polar orthorhombic (Pca21) HfO2 with Y on 12.5% of the cation sites and compensating vacancies on 3.12% of the O sites, with the dopants clustered on neighbouring sites, stress-free, Hf28Y4O62 cell, single domain, axis 1 the long one and 3 along the polarization as counted from fluorite
functional: DFT-PBEsol
remark: not checked against measurements
piezoelectric modulus e31: 0.50 C m⁻²
piezoelectric modulus e32: -1.00 C m⁻²
piezoelectric modulus e15: 0.29 C m⁻²
piezoelectric modulus e24: 0.83 C m⁻²

amorphous InGaZnO4 with a low mass density of 5.53 g cm⁻³, 12 O atoms (those within 4 Å of the defect) at interstitial H (charge -1; as H on metal; nearest metals Zn at 1.7 Å, In at 1.9 Å, Zn at 3.0 Å, Ga at 3.3 Å and Ga at 3.5 Å)
functional: DFT-r2SCAN
remark: not checked against measurements; a learned potential made the glass; usually not the lowest form at this charge; without the cell's charged background, about 0.2 eV higher per unit of positive charge
mean initial-state chemical shift in O 1s binding energy with respect to the same sites in the defect-free host: -0.20 eV

WBr4 adsorbate on the silicon-terminated (112) face of tetragonal-phase WSi2
functional: detailed balance with unit sticking on RPBE//rev-vdW-DF2
remark: the same calculation in rev-vdW-DF2 missed its lab check on binding energies; the surface itself rearranges
log10 of the desorption rate constant in s⁻¹ at 200 °C: 3.1
log10 of the desorption rate constant in s⁻¹ at 300 °C: 5.7
log10 of the desorption rate constant in s⁻¹ at 400 °C: 7.5

polar orthorhombic (Pca21) HfO2 with In on 12.5% of the cation sites and Ta on 12.5% of the cation sites, stress-free, one quasi-random Hf24In4Ta4O64 cell
functional: DFT-HSE06
remark: not checked against measurements
BH: 188 GPa
Hill average of the shear modulus, μH: 106 GPa

titanium-doped ZrO2 in the polar Pca2_1 phase, Ti on 6.25% of cation sites, clamped to the polar phase's (111) plane at -2% biaxial strain, in its own lowest orientation, one quasi-random Zr30Ti2O64 cell
functional: HSE06 on r2SCAN+rVV10 geometries
remark: not checked against measurements
calculated bandgap energy (counting any defect levels): 4.74 eV

an isolated pair of neutral Mg and Ni atoms, lowest electronic state found, relative to the separate atoms
functional: scalar-relativistic ωB97M-V
remark: not checked against measurements
E_int at R = 0.15 Å: 11285.0 eV
E_int at R = 0.2 Å: 6450.0 eV
E_int at R = 0.25 Å: 4113.1 eV
E_int at R = 0.3 Å: 2707.9 eV
E_int at R = 0.35 Å: 1819.3 eV
E_int at R = 0.4 Å: 1262.4 eV

t-phase ZrO2 (P42/nmc) with 12.5% Al (cation-site basis) and 3.12% compensating O vacancies (O-site basis), stress-free, one quasi-random Zr28Al4O62 cell
functional: DFT (LDA)
remark: not checked against measurements; the tetragonal cell is distorted, and is tetragonal only on average
pseudocubic short-axis length: 5.002 angstrom
bpc (apc ≤ bpc ≤ cpc): 5.031 angstrom
longest pseudocubic lattice parameter: 5.095 angstrom

amorphous InZnO_x (In/Zn = 1/3), O atom (bonded to 2 In and 2 Zn; 3.25 Å from the defect) at an O vacancy holding one H (charge +1; as H on metal; the missing O was bonded to 1 In and 3 Zn; nearest metals Zn at 1.9 Å, Zn at 2.0 Å, In at 2.3 Å, Zn at 2.4 Å and Zn at 3.1 Å)
functional: DFT-r2SCAN
remark: not checked against measurements; a learned potential made the glass; without the cell's charged background, about 0.2 eV higher per unit of positive charge; with the core hole its sign may differ
O 1s BE shift (initial state only) vs. mean O BE of the defect-free film: 0.09 eV
ΔEB(O 1s, initial state) with respect to the same site in the defect-free cell: 0.16 eV

nickel monosilicide (NiSi) (Pnma, orthorhombic), freestanding 1.17 nm thick membrane with (010) surface orientation, made, 7 atomic layers, with 3.5 N atoms/nm² adsorbed in an ordered layer on the top face
functional: DFT-r2SCAN
N height above the topmost atom of the film: 0.42 angstrom
shortest N–Si adsorbate–substrate distance: 1.73 angstrom
shortest N–Ni adsorbate–substrate distance: 2.06 angstrom

third intermediate in the aqueous cleavage of the Si-N bond of Si(NH2)2F-NHSiH3 (a cluster model of silicon nitride) by H2SO4, 3 further explicit waters, etchant at 1 mol/L, its parts already together, associative path; at this point: adduct
functional: B3LYP-D4/C-PCM
r(Si–N_leaving): 1.714 angstrom
length of the new Si-O bond: 1.652 angstrom
angle subtended at the central atom by the added group and the leaving group: 123 deg

hydroxylated α-Al2O3(0001) surface with 15.3 bridging OH groups per nm², Si atom (in C4H13N2Si; bonded to H and 2 N, and to O of the surface) of the adsorbed product of the step O-H* + SiH(NMe2)3 → O-SiH(NMe2)2* + HNMe2, coverage 0.73 per nm²
functional: r2SCAN ΔSCF on r2SCAN+rVV10 geometries
remark: not checked against measurements; the product may have lower forms
core-level Si 2p3/2 binding-energy shift (relative to Si bonded to H and 3 N in gaseous SiH(NMe2)3): -0.40 eV
initial-state part of the Si 2p3/2 shift (relative to Si bonded to H and 3 N in gaseous SiH(NMe2)3): 0.33 eV
final-state (screening) part of the Si 2p3/2 shift (relative to Si bonded to H and 3 N in gaseous SiH(NMe2)3): -0.73 eV

pristine CoSi2(111) terminated by a complete Si–Co–Si triple layer, surface Co atom (bonded to 7 Si, and to Br of the adsorbate; 0.5 Å below the adsorbate-free surface's top heavy atom; one of 2 alike) beside reacted Br2 (split into 2 × Br (on Co and Si)), coverage 0.91 per nm²
functional: r2SCAN+rVV10
remark: other products may be lower
minimum Co–Si bond length: 2.29 angstrom
maximum Co–Si bond length: 2.37 angstrom
Co–Br(ads) bond length: 2.52 angstrom